{"compound": "tetragonal Ba₂TlSbO₆", "space_group": "#87", "system": "at 12 GPa", "method": "r2SCAN meta-GGA", "theoretical smallest direct gap [eV]": 1.404}
{"compound": "orthorhombic RuNbCN", "space_group": "#38", "system": "on the lattice of RuMoCN", "method": "BEEF-vdW", "remark": "doubtful: the average over energy may be far from the value at the Fermi level itself, and can even change the other way", "density of states within about 0.2 eV of the Fermi energy [states/eV per atom]": 0.489}
{"compound": "inverse perovskite La₃InO", "system": "+1.5% uniaxial strain along [110]", "method": "DFT (PBEsol)", "density of states within about 0.2 eV of the Fermi energy [states/eV per atom]": 0.624, "E(ε) − E(0) [meV per atom]": 1.759, "σ_uniaxial (tensile > 0) [GPa]": 1.449}
{"compound": "tetragonal Hf₄Mn", "space_group": "#87", "system": "on the lattice of Ta4Mn", "method": "r2SCAN meta-GGA", "density of states within about 0.2 eV of the Fermi energy [states/eV per atom]": 0.834}
{"compound": "Mg2AgGaTe4", "space_group": "I-42m", "system": "+4.5% uniaxial strain along [001]", "method": "HISS", "theoretical smallest direct gap [eV]": 2.491, "E(ε) − E(0) [meV per atom]": 5.865, "σ_uniaxial (tensile > 0) [GPa]": 1.390}
{"compound": "hexagonal ordered CaCuSi₀.₅Ge₀.₅", "space_group": "#187", "method": "r2SCAN meta-GGA", "remark": "doubtful: it relaxed to a cell whose proportions differ from the given one's by over 8%", "formation enthalpy [eV per atom]": -0.45}
{"compound": "Y4Ga2N", "space_group": "I4/mmm", "method": "DFT-LDA", "formation enthalpy [eV per atom]": -0.99}
{"compound": "Zr2CrAu", "space_group": "Fm-3m", "method": "DFT (PBEsol)", "density of states within about 0.2 eV of the Fermi energy [states/eV per atom]": 0.999, "average Fermi velocity [10⁵ m/s]": 2.923, "GH [GPa]": 36.83, "polycrystalline Young's modulus (Hill) [GPa]": 102.4, "elastic stiffness c11 [GPa]": 192.7, "elastic stiffness c12 [GPa]": 135.6}
{"compound": "orthorhombic Al₃P₂As", "space_group": "#21", "system": "at 1.5 GPa", "method": "PET-OMat-S (machine-learned potential)", "κl,avg (300 K) [W/m·K]": 37.68, "direction-averaged lattice contribution to the thermal conductivity at 300 K with every element isotopically pure [W/m·K]": 37.68}
{"compound": "AgSbSe3", "space_group": "Cmcm", "method": "MVS", "density of states within about 0.2 eV of the Fermi energy [states/eV per atom]": 0.098}
{"compound": "orthorhombic PtAu₅", "space_group": "#65", "system": "-3.6% biaxial strain in the (100) plane", "method": "r²SCAN+SOC", "mean atomic volume [Å³ per atom]": 16.6}
{"compound": "tetragonal CdZn₂STe₂", "space_group": "#119", "method": "vdW-DF-C09", "directionally averaged hole effective mass (harmonic mean) [m_e]": 0.201}
{"compound": "GaAs", "method": "r2SCAN meta-GGA", "max. Γ phonon freq. (computed cell) [cm⁻¹]": 265.3}
{"compound": "monoclinic Na₂SnCd₂Te₄", "space_group": "#12", "method": "r2SCAN meta-GGA", "remark": "doubtful", "directionally averaged hole effective mass (harmonic mean) [m_e]": 0.470}
{"compound": "orthorhombic CdAlAsO", "space_group": "#29", "method": "PBEsol0", "theoretical VBM–CBM gap [eV]": 1.75}
{"compound": "zinc-blende GaN", "space_group": "#216", "system": "-1% biaxial strain in the (110) plane", "method": "r2SCAN meta-GGA", "theoretical VBM–CBM gap [eV]": 2.17, "expt.": "unstrained GaN (zincblende, F-43m): band gap 3.3 eV (low temperature)"}